Computed values

With HISS, we obtain for the arsenic dangling-bond site (2 Ga + 1 In back bonds) with extra H near the interface that Al2O3 forms with the (110) surface of In0.5Ga0.5As (0.6 Å into the In0.5Ga0.5As from interface 1, the upper (110) face of In0.5Ga0.5As against Al2O3) (remark: one site in one model; shallow levels aren't counted; a lower structure may be missing) a lowest-energy charge state over the entire In0.5Ga0.5As bandgap of 0.00 e.